DFT results

Compound & Symmetry & Case & Functional & Result \\
\hline
BeZnSe2 & Cm & +0.8% uniaxial strain along [010] & hybrid DFT (HSE06) & longest center-to-vertex distance in the Be coordination polyhedron 2.288 Å; average lateral strain -0.192 % \\
ordered BeHg$_{0.5}$Zn$_{0.5}$Te$_{0.5}$Se$_{1.5}$ & #8 & biaxial ε$_{∥}$ = -1.6%, (001) plane & DFT (r2SCAN) & longest center-to-vertex distance in the Be coordination polyhedron 2.522 Å; out-of-plane strain ε$_{⊥}$ for the (001) orientation 1.448 % \\